DFT results

| Crystal | Space group | Case | Functional | Result |
|---|---|---|---|---|
| orthorhombic Ba5Bi3O | Fmmm | point defect Vac_Ba^× (12-fold site), 36-atom simulation cell | GGA-PBEsol | electronic DOS in a window of about ±0.4 eV centered on the Fermi energy 0.237 states/eV per atom |
| monoclinic Ag6Cu3Al2In | C2/m | - | HSE | electronic DOS in a window of about ±0.4 eV centered on the Fermi energy 0.253 states/eV per atom |
| trigonal Co5Ni3Ag2 | P3m1 | point defect Cd_Ag (next to 6 Ag, 3 Co and 3 Ni), 12.5% Cd-doped | GGA-PBEsol | electronic DOS in a window of about ±0.4 eV centered on the Fermi energy 1.003 states/eV per atom; spin polarization ratio near the Fermi energy -63.92 %; net μ_spin per cell 41.22 μ_B; largest single-site spin moment (m_max) 1.748 μ_B |
| Co23B6 | Fm-3m | Si substituting for Co (next to 3 B), 1 in 23 | GGA-PBEsol | electronic DOS in a window of about ±0.4 eV centered on the Fermi energy 1.083 states/eV per atom; spin polarization ratio near the Fermi energy -46.51 %; net μ_spin per cell 24.23 μ_B; largest single-site spin moment (m_max) 1.986 μ_B |